Task: estimate the HSE06 ΔSCF on r²SCAN+rVV10 geometries result for a surface As atom (bonded to S and 2 Ga; level with the surface's top heavy atom; one of 4 alike) of GaAs(100)-(2×2), ending in As-S pairs (remark: its lab check passed, but had no case like this; its calibration, in a metal, may not carry over).
Answer: As 3d5/2 XPS binding energy on the vacuum scale with single-line experimental calibration 46.53 eV

Task: estimate the RPBE ΔSCF on r²SCAN+rVV10 geometries result for an As atom (in AsH; bonded to H, and to 2 Ru and Al of the surface) of reacted AsH3 (split into AsH (on Al and Ru) and 2 × H (on Ru)) on pristine RuAl (110) facet (coverage 1.00 × 10¹⁴ cm⁻²) (remark: its lab check passed, but had no case like this; its calibration, in a metal, may not carry over; other products may be lower).
Answer: Fermi-referenced As 3d5/2 XPS binding energy calibrated to a single measured peak 40.60 eV